Calculated properties

[optB86b-vdW] tetragonal La2ScAlO6 (#123), pressure: 3 GPa: calculated band gap = 2.97 eV
[DFT (r2SCAN)] rhombohedral Mg2SSe (#166): calculated band gap = 2.68 eV
[DFT (LDA)] tetragonal In2PAs (#115), (100) in-plane biaxial strain of -1% (remark: doubtful: the gap is so narrow that the bands may be crossed or inverted): calculated band gap = 0.10 eV
[DFT-PBEsol] VTe2 (vanadium ditelluride), two-dimensional (2D) nanosheet, isotropic in-plane strain of +3%: calculated band gap = 0.00 eV
[HSE06+D3(BJ)] cubic GaP (gallium phosphide) (#216), in the unit cell of GaAs: calculated band gap = 1.44 eV; vs experiment: unstrained GaP (cubic, F-43m): band gap 2.26 eV (300 K)
[DFT-PBE] tetragonal CSi3 (#115), shear strain of +1.5% between the [100] and [001] directions: calculated band gap = 0.00 eV
[DFT-PBE] rhombohedral Sn2SSe (#166), (10-10) in-plane biaxial strain of -2%: calculated band gap = 0.00 eV
[GW (G0W0@PBE)] cubic PbBrI (#216), pressure: 4 GPa: calculated band gap = 2.89 eV
[DFT-PBE] tetragonal LaCo2GeSi (#107), (110) in-plane biaxial strain of -2.25%: calculated band gap = 0.00 eV
[HSE06@PBE] orthorhombic MgZnSSe (#25): calculated band gap = 2.95 eV
[HSE06@PBE] trigonal CdZnS2 (#156), P3m1 ordering, 38% unlike pairs: calculated band gap = 2.39 eV
[DFT-PBE] ScLuTi2O6 (P-3m1), +1.6% biaxial strain in the (10-10) plane: calculated band gap = 0.00 eV